Simulation summary

compound, symmetry, system, theory, largest single-site spin moment (m_max) [Bohr magnetons], maximum absolute site-resolved orbital moment m_orb [Bohr magnetons]
In₂GaAl₃P₆, "P3m1, #156", "neutral indium vacancy (site 2 of 2), calculated in a cell of 36 atoms", PBEsol+SOC, 0.298, 0.001